When ZnIrSbS2 (Pca21) is calculated with the Wannier-Mott model (on r²SCAN's masses and permittivity) (remark: by the Wannier-Mott model), the computed excitonic binding energy entering the optical bandgap is 0.06 eV.